Calculated properties

HSE06 predicts that Ca on Ga's site next to Fe on Ga's site in wurtzite GaN (space group P63mc) (charge 0, spin 2, about Cs symmetry, nucleus: Fe with 4 N at 1.82 to 1.95 Å, part of the defect and with the most spin) (remark: transition-metal guests' couplings missed their lab check; the orbital term is left out, and may be large) has a ⁵⁷Fe isotropic HFC constant of -14.0 MHz and an axial component T of the ⁵⁷Fe hyperfine tensor (A∥ = a_iso + 2T) of -1.48 MHz.